CaHfZrN$_{3}$ (calcium hafnium zirconium nitride) (P3m1, No. 156), wavelength: 555, thickness: 200
functional: DFT-PBEsol
reflectivity difference ΔR between polarisations at λ = 555 nm: 7 points

N7 Si2 Ti4 (P$\bar{3}$m1, No. 164)
functional: DFT (r2SCAN)
reflectivity difference ΔR between polarisations at λ = 555 nm: 1 points

Mg$_{2}$HfZr$_{3}$N$_{6}$ (magnesium hafnium zirconium nitride) (C2/m, No. 12)
functional: DFT (r2SCAN)
reflectivity difference ΔR between polarisations at λ = 555 nm: 6 points

CsNa2As4 (P4/mmm)
functional: DFT (r2SCAN)
reflectivity difference ΔR between polarisations at λ = 555 nm: 79 points